Simulation summary

Within PBE0-D3(BJ)//ωB97X-D3(BJ), cleavage of the ScI(OH)–I bond in gas-phase ScI2(OH) (remark: not checked against measurements) is found to have a ΔE_diss(0 K) of 3.76 eV. the gas-phase dissociation BMe3(NCMe) → BMe3 + MeCN (NCMe: acetonitrile) was studied in r2SCAN-D4//ωB97X-D3(BJ) (remark: not checked against measurements), where its ΔE_diss(0 K) equals 0.19 eV. the gas-phase dissociation CClI → CCl + I was studied in r2SCAN-D4//ωB97X-D3(BJ) (remark: not checked against measurements), where its ΔE_diss(0 K) equals 2.02 eV. cleavage of the GeH2–I bond in gas-phase GeH2I was studied in B2GP-PLYP-D3(BJ)//ωB97X-D3(BJ) (remark: not checked against measurements), where its ΔE_diss(0 K) equals 1.89 eV. the gas-phase dissociation VMe2 → VMe + CH3 was studied in PBE0-D3(BJ)//ωB97X-D3(BJ) (remark: not checked against measurements), where its ΔE_diss(0 K) equals 2.35 eV. the gas-phase dissociation YHEt2 → YEt2 + H was studied in PBE0-D3(BJ)//ωB97X-D3(BJ) (remark: not checked against measurements), where its ΔE_diss(0 K) equals 2.98 eV. the gas-phase dissociation AlCl2(NMe3) → AlCl2 + NMe3 was studied in ωB97M-V//ωB97X-D3(BJ) (remark: not checked against measurements), where its ΔE_diss(0 K) equals 1.36 eV. Within CCSD(T)//ωB97X-D3(BJ), cleavage of the ReO2Br–O bond in gas-phase ReO3Br (remark: not checked against measurements; some of this molecule's thresholds have a large triples correction) is found to have a ΔE_diss(0 K) of 5.92 eV.